Computed values

Crystal  Space group  Case  Method  Result
gold(I) sulfide  No. 224  ε_[111] = +1.6%, uniaxial  r²SCAN  elastic strain energy 0.325 meV/atom; uniaxial stress (+ tensile, − compressive) 0.270 GPa
BaSr2CaSe4  Cmmm  +1.5% biaxial strain in the (010) plane  r²SCAN  elastic strain energy 4.562 meV/atom; mean in-plane normal stress in the tension-positive convention 1.509 GPa
Ba3Sc2ZrO9  No. 164  (11-20) plane strained biaxially by +4.5%  MACE-MPA-0 (machine-learned potential)  elastic strain energy 32.60 meV/atom; mean in-plane normal stress in the tension-positive convention 7.174 GPa
CuPt-ordered Ga0.5Al0.5As  -  biaxially strained by +1.5% in the (0001) plane, cell otherwise fixed  r²SCAN  elastic strain energy 5.668 meV/atom; mean in-plane normal stress in the tension-positive convention 2.644 GPa